Within PBEsol, W4S5Se3 (space group Pm) (Pm configuration, 25% heteroatomic pairs) (remark: doubtful: it includes the strain energy of another functional's geometry) is found to have an energy measured from that of the Pm ordering with an unlike-pair fraction of 45% of 4.406 meV/atom.